With DFT-r2SCAN, we obtain for the point defect Mg_{i} in indium arsenide (charge state +2) (remark: the host's gap nearly or wholly closes in this functional) a harmonic magnesium–arsenic stretch constant for the 4 closest arsenic atoms of 2.7 eV/Å² and a harmonic magnesium–indium stretch constant for the 6 closest indium atoms of 1.4 eV/Å².